Computed values

[r2SCAN+rVV10] Pt3Bi5Te (P2/m): shortest Pt–Te bond length = 2.68 Å, shortest Pt–Bi bond length = 2.75 Å
[r2SCAN+rVV10] CeSr2LiSe4 (#10): shortest Li–Se bond length = 2.93 Å, shortest Ce–Se bond length = 2.94 Å, shortest Sr–Se bond length = 3.08 Å
[r2SCAN+rVV10] SrCuCmSe3 (Cmcm): shortest Cu–Se bond length = 2.45 Å, closest curium–selenium separation = 2.88 Å, shortest Sr–Se bond length = 3.10 Å
[r2SCAN+U] PaFeF6 (#71): shortest Fe–F bond length = 2.05 Å, shortest Pa–F bond length = 2.19 Å